First-principles data

an N dangling bond (back-bonded to two Si) near the SiO2/Si3N4 interface (3.7 Å into the amorphous Si3N4 from interface 2) was studied in r2SCAN (remark: one site in one model; a metastable level in HSE06; the glass itself may hold the carrier; the defect moves or rebonds away from this site; the same calculation in HSE06 missed its lab check), where its transition level above valence band of amorphous Si3N4 (+2/+1) equals 0.07 eV.

Within rev-vdW-DF2, the reaction Rh(acac)(CO)* → Rh(CO)* + acac* on Si-terminated MnP-type RhSi(011) (axes b < a < c) (acac: acetylacetonate) (remark: this method puts whole depositions too far uphill) is found to have a reaction energy (each species adsorbed separately) of -0.09 eV.

Within r2SCAN, a Zn atom (bonded to 4 O; 3.11 Å from the defect) at an O vacancy holding one H (charge -1; as H on metal; the missing O was bonded to 3 In; nearest metals In at 1.7 Å, In at 2.1 Å, In at 2.3 Å, Ga at 3.0 Å and Zn at 3.1 Å) in amorphous mixed oxide of indium, gallium and zinc in the atomic proportions 4:2:3 (remark: not checked against measurements; a learned potential made the glass; it may ionize in a larger cell; metals trap two of the electrons, and in HSE06 such forms are almost never as stable as charge +1; without the cell's charged background, about 0.2 eV higher per unit of positive charge; with the core hole its sign may differ) is found to have an initial-state Zn 1s binding-energy shift (relative to its element's mean in the defect-free film) of 0.03 eV and an initial-state Zn 1s binding-energy shift (relative to the same atom without the defect) of 0.22 eV.

Ge incorporated on the Si sublattice adjacent to interstitial O in quartz (silicon dioxide) in P3221, trigonal (charge +1, spin 1/2, about C1 symmetry, nucleus: Ge with 4 O at 1.69 to 1.93 Å, part of the defect, 1.93 Å from the atom with the most spin) was studied in HSE06, where its quadrupole coupling eQVzz/h of ⁷³Ge equals -91.6 MHz, its field-gradient asymmetry η equals 0.18, its net spin on the atom (in its Voronoi cell) equals -0.002 electrons, its net s spin on the atom (in its PAW sphere) equals -0.001 electrons and its net p spin on the atom (in its PAW sphere) equals -0.003 electrons.

Within r2SCAN+rVV10, a bilayer of α-In2Se3-type In2S3 (fourfold side down) in AbBcA CaAbC stacking (sites lettered from the bottom, anions in capitals) (remark: not checked against measurements; rough, as the gap is nearly or fully closed; a layer's own planes slip at some shifts, so it may keep its form only by symmetry) is found to have an energy relative to AbBcA BcCaB stacking of -4.1 meV per unit cell, an electrostatic potential step (vacuum above minus below) of -3174.0 mV and an electron transfer from the lower layer to the upper of -2.46 ×10¹² cm⁻².

Within a mean-field microkinetic model on optB88-vdW//rev-vdW-DF2 (worse than guessing on published processes), thermal ALD of WSi2 on Si-terminated tetragonal WSi2(112) from W(C6H6)2, then SiH3Cl (doses: 10 Pa for 2 s then 100 Pa for 10 s, with 5 s purges) (remark: this model missed its lab check; the model has no sink for the precursor's carbon, so any that stays limits growth; some by-products' volatility is assumed; saturation is unsure, as dense layers rebuild the surface; no growth of WSi2, with solid SiC favoured; that may be false, as this functional puts deposition too far uphill; not yet steady; the lack of growth may be false, as a ligand can't leave in the model) is found to have a net Si growth per cycle (200 °C) of 0.00 atoms/nm² and a net W growth per cycle (200 °C) of 0.00 atoms/nm².

A surface Hf atom (bonded to 3 F and 4 O; 2.7 Å below the surface's top heavy atom; one of 3 alike) of fluorinated monoclinic HfO2(-111), with 18.3 F per nm² was studied in PBEsol ΔSCF on r2SCAN+rVV10 geometries (remark: its lab check passed, but had no case like this; the surface is metastable, as it has a lower form; less sure for a transition metal in a compound), where its core-level Hf 4f7/2 binding-energy shift (relative to the substrate's own line) equals 0.76 eV.

Within rev-vdW-DF2, the band of the O-H stretch of OH bonded to Hf (one mode per cell) at the reacting site after the step O-HfCl3* + H2O → O-HfCl2(OH)* + HCl (earlier: HfCl4 binds at O-H and loses Cl as HCl) on hydroxylated α-Al2O3(0001) surface with 15.3 bridging OH groups per nm² (1.4 nm² cell) (remark: the product may have lower forms) is found to have a mean length of the stretching bonds of 0.970 Å.

Within r2SCAN, Mg/Hf co-substituted wurtzite GaN with cation-site fractions of 16.7% Mg and 16.7% Hf ((0001) film at -2% biaxial strain, one quasi-random Ga32Mg8Hf8N48 cell) (remark: not checked against measurements) is found to have a static permittivity perpendicular to c (at fixed strain) of 9.85 and a static permittivity along c (at fixed strain) of 11.50.

nitrogen-doped 2H-WS2 (P63/mmc) at a doping level of 7.7×10²⁰ atoms/cm³ (2.08% S-site substitution) (bulk layered crystal, periodic array of neutral dopants, at the undoped r2SCAN+rVV10 lattice, no spin-orbit coupling) was studied in r2SCAN on r2SCAN+rVV10 geometries (remark: not checked against measurements), where its spectral weight kept by the unfolded band (at the Fermi surface) equals 58 %, its share of the band on N (at the Fermi surface) equals 11 % and its share of the band on the replaced atom before doping (at the Fermi surface) equals 0.7 %.

Within r2SCAN+rVV10, the reaction MoCl5 → MoCl4* + Cl* at a full inhibitor layer of 1,3-diisopropylimidazol-2-ylidene (bound by IiPr → C9H15N2* + ½ H2; 1.3 per nm²) on bare W(110) (1.48 nm² cell) (remark: an unconfirmed saddle; the inhibitors move aside, over an unknown barrier) is found to have a reacting Mo-Cl distance at the transition state of 2.74 Å, a reacting Mo-W distance at the transition state of 2.93 Å and a reacting Cl-W distance at the transition state of 2.53 Å.

an isolated neutral He–Hg atom pair (lowest electronic state found, relative to the separate atoms) was studied in scalar-relativistic LDA (remark: not checked against measurements), where its interaction energy (2.4 Å apart) equals 0.145 eV, its interaction energy (2.6 Å apart) equals 0.054 eV, its interaction energy (2.8 Å apart) equals 0.010 eV and its interaction energy (3 Å apart) equals -0.009 eV.

A surface Si atom (bonded to H and 2 Si, and to Cl of the adsorbate; level with the adsorbate-free surface's top heavy atom) beside reacted GaCl3 (inserted into a surface Si-Si bond) on dimerized Si(100) (2×1) with a monolayer of H, one on each dimer atom (coverage 0.85 per nm²) was studied in r2SCAN on r2SCAN+rVV10 geometries (remark: other products may be lower), where its Bader charge of Si (ground state) equals 1.12 e and its Bader charge of Si (with the core hole, counting its charge) equals 0.09 e.

Within ωB97M-V/SMD//B3LYP-D4, the aqueous cleavage of the In-O bond of In(OH)2(H2O)-OZn(OH)(H2O)2 (a cluster model of an oxide of In, Ga, Zn or Sn, such as IGZO or ITO) by OH⁻ (3 further explicit waters, etchant at 1 mol/L, hydrolysis) (remark: this method missed its lab check; the metal has fewer neighbors than in many solids, so may react far more easily than its film; the metal may hold too few waters; ωB97M-V's barriers on metals are below measured ones; forms with a further bridge, which can be much lower, were left out) is found to have a Gibbs energy barrier at 25 °C (largest rise from the reactants or any minimum reached first) of 38.8 kJ/mol and a log10 of the Eyring rate per bond in s⁻¹ (25 °C, 1 mol/L of etchant) of 6.0.

Interstitial Li in ceria (CeO2) in Fm-3m (in the growth that favours it most, with chemical potentials relative to the elements of -1.33 eV for Li) was studied in r2SCAN with HSE06 band edges (remark: a lower state may be missing; not checked against measurements), where its formation energy with Fermi level at valence band top (charge +1) equals -1.81 eV and its formation energy with Fermi level in mid gap equals 0.00 eV.

Al incorporated on the Si sublattice in zircon-type ZrSiO4 was studied in HSE06 (remark: not checked against measurements), where its emission width at 300 K (electron capture at charge 0) equals 0.76 eV.

the reaction CH2CO* → CH2C* + O* on Co(0001) was studied in optB88-vdW//rev-vdW-DF2 (remark: not checked against measurements), where its reaction energy (each species adsorbed separately) equals -0.78 eV.

Within DD-PBE0, oxygen vacancy in amorphous mixed In–Ga oxide, metal ratio In:Ga = 3:1 (mean over sites) (remark: a learned potential made the glass; not checked against measurements; leaves out sites that trap nothing, so probably too deep for the whole film; some of its traps are shallow in r2SCAN, and may ionise in a larger cell) is found to have a transition level below conduction band (+2/0) of -0.10 eV, a transition level below conduction band (+2/0, after any downhill hop at each charge) of -0.32 eV and a transition level below conduction band (+2/0, with both charges kept at one site) of 0.11 eV.

Within r2SCAN, an In atom (bonded to 6 O at 2.11 to 2.44 Å) in amorphous indium-gallium oxide (1:1 In:Ga) (defect-free, quenched sample 4) (remark: such values missed their lab check, which had only other elements; a learned potential made the glass) is found to have a quadrupole coupling C_Q of ¹¹⁵In of 211 MHz and a field-gradient asymmetry η of 0.56.

Within rev-vdW-DF2 on r2SCAN+rVV10 geometries, one W atom on free-standing pristine monolayer h-BN, at 2% biaxial tension (remark: the same calculation in r2SCAN+rVV10 missed its lab check) is found to have a binding energy (at its deepest site, against the free atom, positive if bound) of 0.39 eV.

Ru4 cluster on defective freestanding 1L-MoS2, with 1 of every 16 top-face S atoms missing (lowest form found, unreacted with the surface) was studied in rev-vdW-DF2 (remark: the same calculation in r2SCAN+rVV10 missed its lab check; each separated part has a vacancy of its own; rests on an intact structure that is metastable against reacting with the surface), where its binding energy per atom against isolated adatoms (positive if bound) equals -0.10 eV, its energy to detach one atom as an isolated adatom equals 0.11 eV and its energy to split into adsorbed clusters of 2 and 2 atoms equals 0.46 eV.

Within r2SCAN ΔSCF on r2SCAN+rVV10 geometries, a surface Ta atom (bonded to 5 N, and to Si of the adsorbate; 0.6 Å below the adsorbate-free surface's top heavy atom) beside reacted SiH2I2 (split into H2ISi (on Ta) and I (on Ta)) on clean, distorted cubic TaN(100) surface (coverage 0.65 per nm²) (remark: its lab check passed, but had no case like this; the thin slab distorts; the surface is metastable, as it has a lower form; the slab is probably too thin, so it may be 0.4 eV off; other products may be lower) is found to have a core-level Ta 4f7/2 binding-energy shift (relative to the substrate's own line) of -0.27 eV, an initial-state part of the Ta 4f7/2 shift (relative to the substrate's own line) of -0.37 eV and a final-state (screening) part of the Ta 4f7/2 shift (relative to the substrate's own line) of 0.10 eV.

cubic zinc-blende Al0.75Sc0.25N with 2.08% of the cations substituted by Gd (stress-free, one quasi-random Al35Sc12GdN48 cell) was studied in r2SCAN+rVV10, where its volume per cation site equals 22.93 Å³.

an isolated neutral Kr–Ru atom pair (lowest electronic state found) was studied in scalar-relativistic r2SCAN, where its highest occupied orbital energy (2.4 Å apart) equals -3.98 eV, its highest occupied orbital energy (2.6 Å apart) equals -4.21 eV, its highest occupied orbital energy (2.8 Å apart) equals -4.21 eV, its highest occupied orbital energy (3 Å apart) equals -4.20 eV and its highest occupied orbital energy (3.25 Å apart) equals -4.22 eV.

Within r2SCAN+rVV10, an m-ZrO2 (010) slab in vacuum (P21/c, 6 cation layers) (at -1.5% biaxial strain, bare) (remark: not checked against measurements) is found to have a mean cation Bader charge in cation layer 1 (counted from the surface, mean of both faces) of 2.62 e, a mean cation Bader charge in cation layer 2 (counted from the surface, mean of both faces) of 2.66 e and a mean cation Bader charge in cation layer 3 (counted from the surface, mean of both faces) of 2.66 e.

Within r2SCAN on HSE06 geometries, As incorporated on the Si sublattice adjacent to O incorporated on the C sublattice in 4H-carborundum in P63mc, hexagonal (4H polytype, charge +2, spin 1/2, on the hexagonal site of C and the quasi-cubic site of Si, about Cs symmetry, nucleus: C with 4 Si at 1.86 to 1.90 Å, 4.62 Å from the atom with the most spin, mean of 2 alike) is found to have a net spin on the atom (in its Voronoi cell) of 0.019 electrons.

Within ωB97M-V//ωB97X-D3(BJ), the gas-phase dissociation InMe(NH3)⁻ (in loosely held pieces) → In(NH3) + CH3⁻ (remark: not checked against measurements; the ion is at best metastable; a dipole-bound anion wouldn't show in this basis) is found to have a dissociation energy at 0 K of 2.16 eV.

Within PBEsol + Kubo-Greenwood, randomly distributed C interstitials in ruthenium metal (Ru) in P63/mmc, hexagonal (6.2 per 100 lattice sites, atoms at rest, averaged over directions) (remark: not checked against measurements) is found to have a residual resistivity of 22.7 μΩ cm and a residual resistivity per defect concentration of 3.6 μΩ cm per % of sites.

interstitial H in amorphous In-Ga oxide (In:Ga = 1:5) was studied in HISS (remark: a learned potential made the glass; leaves out levels buried in the valence band), where its standard deviation over sites of the filled Kohn-Sham level of H (charge -1) equals 0.24 eV.

Within harmonic transition-state theory on r2SCAN+rVV10//rev-vdW-DF2, the reaction cyclo[CH(Si)CHCHCHCH]* → (Cp)* + Si* on Si-terminated hexagonal MoSi2(10-11) (remark: the same calculation in rev-vdW-DF2 missed its lab check on barriers) is found to have a log10 of the forward rate constant in s⁻¹ (200 °C) of -0.1, a log10 of the forward rate constant in s⁻¹ (300 °C) of 2.4, a log10 of the forward rate constant in s⁻¹ (400 °C) of 4.2 and a log10 of the backward rate constant in s⁻¹ (300 °C, per site at unit coverages) of 6.8.

Within ωB97M-V//ωB97X-D3(BJ), dissociative electron attachment to gas-phase TiCl2(NH2)2 yielding Cl⁻ and TiCl(NH2)2 (remark: not checked against measurements; unsure, as CCSD(T) disagrees) is found to have a thermochemical threshold energy at 0 K of 0.49 eV.

the gas-phase dissociative ionization e⁻ + GaMe(SH) → Ga(SH)⁺ + CH3 + 2 e⁻ was studied in B2GP-PLYP-D3(BJ)//ωB97X-D3(BJ) (remark: not checked against measurements), where its thermochemical threshold energy at 0 K equals 9.96 eV.